Calculations on ZrCuAl (space group Imma) with DFT-r2SCAN yield a shear modulus of 82 GPa and a Young's modulus of elasticity of 202 GPa. Calculations on Cd2OS (space group No. 33) with r2SCAN+U yield a shear modulus of 17 GPa and a Young's modulus of elasticity of 47 GPa. Calculations on Ag2Au2In (space group No. 12) with DFT-r2SCAN yield a shear modulus of 23 GPa and a Young's modulus of elasticity of 66 GPa. With DFT-r2SCAN, we obtain for MgCoGa (space group No. 74) a shear modulus of 71 GPa and a Young's modulus of elasticity of 174 GPa. With DFT-r2SCAN, we obtain for CaRh3B2 (space group No. 191) a shear modulus of 112 GPa and a Young's modulus of elasticity of 284 GPa. Calculations on Co3Ga2 (space group No. 123) with DFT-r2SCAN yield a shear modulus of 73 GPa and a Young's modulus of elasticity of 193 GPa. With DFT-r2SCAN, we obtain for K2ZnH4 (space group No. 62) a shear modulus of 13 GPa and a Young's modulus of elasticity of 32 GPa. Calculations on Y3Ni2Zn9 (space group No. 71) with DFT-r2SCAN yield a shear modulus of 34 GPa and a Young's modulus of elasticity of 91 GPa. With r2SCAN+U, we obtain for Ni2V4O9 (space group No. 9) a shear modulus of 89 GPa and a Young's modulus of elasticity of 234 GPa. Calculations on TiTa2B4 (space group No. 71) with DFT-r2SCAN yield a shear modulus of 238 GPa and a Young's modulus of elasticity of 560 GPa. Calculations on Cd2Zn2TeSe3 (space group No. 5) with r2SCAN+rVV10 yield a shear modulus of 20 GPa and a Young's modulus of elasticity of 54.2 GPa. Calculations on NaZnP (space group No. 129) with DFT-r2SCAN yield a shear modulus of 30 GPa and a Young's modulus of elasticity of 75 GPa. Calculations on K2SeBr6 (space group No. 225) with r2SCAN+rVV10 yield a shear modulus of 10 GPa and a Young's modulus of elasticity of 24 GPa. With r2SCAN+rVV10, we obtain for MgCdS2 (space group P-4m2) a shear modulus of 18 GPa and a Young's modulus of elasticity of 50 GPa. Calculations on CrBrCl2 (space group No. 12) with r2SCAN+rVV10 yield a shear modulus of 14 GPa and a Young's modulus of elasticity of 35 GPa. With DFT-r2SCAN, we obtain for Ni2MnTe3 (space group No. 11) a shear modulus of 12 GPa and a Young's modulus of elasticity of 30 GPa. Calculations on Pb2O3 (space group No. 14) with r2SCAN+rVV10 yield a shear modulus of 39 GPa and a Young's modulus of elasticity of 101 GPa. Calculations on SeF6 (space group No. 148) with r2SCAN+rVV10 yield a shear modulus of 7 GPa and a Young's modulus of elasticity of 18 GPa. Calculations on KFeAlH6 (space group Imma) with DFT-r2SCAN yield a shear modulus of 47 GPa and a Young's modulus of elasticity of 112 GPa. Calculations on double perovskite NiMnIn2O6 with r2SCAN+U yield a shear modulus of 87 GPa and a Young's modulus of elasticity of 227 GPa. With r2SCAN+rVV10, we obtain for BaZnOSe (space group No. 63) a shear modulus of 37 GPa and a Young's modulus of elasticity of 93 GPa. With DFT-r2SCAN, we obtain for Y3InO6 (space group R-3) a shear modulus of 62 GPa and a Young's modulus of elasticity of 163 GPa. With DFT-r2SCAN, we obtain for Zr3TaSi2 (space group Fmm2) a shear modulus of 109.8 GPa and a Young's modulus of elasticity of 266 GPa. With DFT-r2SCAN, we obtain for Ba2FeO4 (space group No. 14) a shear modulus of 30 GPa and a Young's modulus of elasticity of 79 GPa.